Calculated properties

Crystal; Space group; Functional; CBM effective mass [m_0]
Ca3SnPb2Te6; C2/m; LDA; 0.11